Calculated properties

compound  system  functional  remark  result
amorphous SiO2 surface with an OH density of 4.1 nm⁻²  reaction O-H* + MoCl5 → O-MoCl4* + HCl at a full inhibitor layer of (dimethylamino)dimethyl(3,3,3-trifluoropropyl)silane (bound by SiMe2(C2H4CF3)(NMe2) + H* → SiC5H10F3* + C2H7N; 2.1 per nm²), less one molecule per cell,, 1.45 nm² cell  optB88-vdW//r²SCAN+rVV10  not checked against measurements; one patch of a glass that a learned potential made; the slab has a lower form  ΔETS (vs. separated reactants) -0.21 eV; activation energy Ea referenced to the adsorbed state 0.83 eV; inhibitor-induced shift in transition-state energy (inhibited minus uninhibited surface, each at its best site) 0.41 eV; reaction energy from the separated reactants to the adsorbed products -0.63 eV; overall reaction energy, separated reactants to separated products -0.53 eV
product state of O-H* + Ru(EtCp)(dmpd) → O-Ru(EtCp)* + Hdmpd on a-HfO2 at 6.7 OH nm⁻²  reaction Ru(EtCp)* + H2 → RuH(EtCp)* + H* (with that H on an atom that held the fragment), 1.19 nm² cell  optB88-vdW//r²SCAN+rVV10  not checked against measurements; one patch of a glass that a learned potential made; the reference surface relaxed to a lower form  energy of the adsorbed products relative to the separated reactants, with surface annealing 0.45 eV